Simulation summary

Q: What does Boltzmann equation in r²SCAN+rVV10 give for In2SnTe (I-42d)?
A: The fraction of the phonon thermal conductivity carried by interband tunneling at 300 K (r2SCAN BTE) is 2.45 %, the κL,max/κL,min at 300 K (r2SCAN, BTE) is 1.12, the lattice thermal conductivity along the least conductive direction at 300 K (BTE, r2SCAN) is 3.67 W/mK, the r2SCAN Boltzmann-equation mean phonon linewidth relative to frequency at 300 K is 2.02 % and the average lattice thermal conductivity at 300 K from the Boltzmann transport equation with r2SCAN is 3.98 W/mK.

Task: estimate the Boltzmann equation in r²SCAN+rVV10 result for La3CuGeSe7 (P63).
Answer: fraction of the phonon thermal conductivity carried by interband tunneling at 300 K (r2SCAN BTE) 9.58 %, κL,max/κL,min at 300 K (r2SCAN, BTE) 1.28, lattice thermal conductivity along the least conductive direction at 300 K (BTE, r2SCAN) 1.59 W/mK, r2SCAN Boltzmann-equation mean phonon linewidth relative to frequency at 300 K 1.92 % and average lattice thermal conductivity at 300 K from the Boltzmann transport equation with r2SCAN 1.73 W/mK

Task: estimate the Boltzmann equation in r²SCAN+rVV10 result for In2Ga4O9 (P-3c1).
Answer: fraction of the phonon thermal conductivity carried by interband tunneling at 300 K (r2SCAN BTE) 8.84 % and mean phonon Γ/ω (r2SCAN+vdW, 300 K) 2.2 %

Task: estimate the Boltzmann equation in r²SCAN result for CaGa2S4 (P21/c).
Answer: fraction of the phonon thermal conductivity carried by interband tunneling at 300 K (r2SCAN BTE) 45.24 % and mean relative phonon linewidth at 300 K (r2SCAN) 4.0 %

Q: What does Boltzmann equation in r²SCAN give for AgZnGaS3 (Cm)?
A: The fraction of the phonon thermal conductivity carried by interband tunneling at 300 K (r2SCAN BTE) is 2.88 %, the κL,max/κL,min at 300 K (r2SCAN, BTE) is 1.44, the lattice thermal conductivity along the least conductive direction at 300 K (BTE, r2SCAN) is 2.53 W/mK, the r2SCAN Boltzmann-equation mean phonon linewidth relative to frequency at 300 K is 2.75 %, the average lattice thermal conductivity at 300 K from the Boltzmann transport equation with r2SCAN is 3.08 W/mK and the average lattice thermal conductivity at 300 K for a grain size of 20 nm (r2SCAN) is 1.1 W/mK.

Task: estimate the Boltzmann equation in r²SCAN+rVV10 result for FeSbSe (P21/c).
Answer: fraction of the phonon thermal conductivity carried by interband tunneling at 300 K (r2SCAN BTE) 0.62 %, κL,max/κL,min at 300 K (r2SCAN, BTE) 1.08, lattice thermal conductivity along the least conductive direction at 300 K (BTE, r2SCAN) 16.74 W/mK, r2SCAN Boltzmann-equation mean phonon linewidth relative to frequency at 300 K 0.37 % and average lattice thermal conductivity at 300 K from the Boltzmann transport equation with r2SCAN 17.25 W/mK

Q: What does Boltzmann equation in r²SCAN give for Sr2La2MgTi3O12 (P1)?
A: The fraction of the phonon thermal conductivity carried by interband tunneling at 300 K (r2SCAN BTE) is 41.47 %, the κL,max/κL,min (r2SCAN, 300 K) is 1.21, the lowest directional κL at 300 K (r2SCAN) is 2.19 W/mK, the mean relative phonon linewidth at 300 K (r2SCAN) is 4.5 % and the average lattice thermal conductivity at 300 K from the Boltzmann transport equation with r2SCAN is 2.42 W/mK.

Task: estimate the Boltzmann equation in r²SCAN result for Zn3InAlO6 (R3m).
Answer: fraction of the phonon thermal conductivity carried by interband tunneling at 300 K (r2SCAN BTE) 0.89 %, κL,max/κL,min at 300 K (r2SCAN, BTE) 2.04, lattice thermal conductivity along the least conductive direction at 300 K (BTE, r2SCAN) 15.01 W/mK, r2SCAN Boltzmann-equation mean phonon linewidth relative to frequency at 300 K 1.02 % and orientationally averaged κ_lat at 300 K from r2SCAN 25.4 W/mK

Q: What does Boltzmann equation in r²SCAN give for Cd6GeO8 (Fm-3m)?
A: The fraction of the phonon thermal conductivity carried by interband tunneling at 300 K (r2SCAN BTE) is 7.89 %, the κL,max/κL,min at 300 K (r2SCAN, BTE) is 1.00, the lattice thermal conductivity along the least conductive direction at 300 K (BTE, r2SCAN) is 5.01 W/mK, the r2SCAN Boltzmann-equation mean phonon linewidth relative to frequency at 300 K is 3.70 % and the orientationally averaged κ_lat at 300 K from r2SCAN is 5.01 W/mK.

Task: estimate the Boltzmann equation in r²SCAN result for SnIrSe (P21/c).
Answer: fraction of the phonon thermal conductivity carried by interband tunneling at 300 K (r2SCAN BTE) 0.71 %, κL,max/κL,min at 300 K (r2SCAN, BTE) 1.02, lattice thermal conductivity along the least conductive direction at 300 K (BTE, r2SCAN) 13.88 W/mK, r2SCAN Boltzmann-equation mean phonon linewidth relative to frequency at 300 K 0.44 % and orientationally averaged κ_lat at 300 K from r2SCAN 14.05 W/mK

Task: estimate the Boltzmann equation in r²SCAN result for ordered MgSe0.75S0.25 (R3m).
Answer: fraction of the phonon thermal conductivity carried by interband tunneling at 300 K (r2SCAN BTE) 0.97 %, κL,max/κL,min at 300 K (r2SCAN, BTE) 1.48, lattice thermal conductivity along the least conductive direction at 300 K (BTE, r2SCAN) 12.88 W/mK, r2SCAN Boltzmann-equation mean phonon linewidth relative to frequency at 300 K 0.71 %, average lattice thermal conductivity at 300 K from the Boltzmann transport equation with r2SCAN 17.02 W/mK and average lattice thermal conductivity at 300 K for a grain size of 20 nm (r2SCAN) 4.28 W/mK

Task: estimate the Boltzmann equation in r²SCAN+rVV10 result for RbMg4P3 (P4/mmm).
Answer: fraction of the phonon thermal conductivity carried by interband tunneling at 300 K (r2SCAN BTE) 3.93 %, κL,max/κL,min at 300 K (r2SCAN, BTE) 4.38, lattice thermal conductivity along the least conductive direction at 300 K (BTE, r2SCAN) 0.92 W/mK, r2SCAN Boltzmann-equation mean phonon linewidth relative to frequency at 300 K 1.91 % and mean phonon thermal conductivity κph at 300 K calculated using r2SCAN with van der Waals corrections 3.01 W/mK